Computed values

formula; space group; functional; remark; calculated direct band gap [eV]
C₁₄H₈N₂; P2₁, no. 4; DD-r²SCANH; doubtful: this method may have relaxed the cell to another structure than the given one; 4.674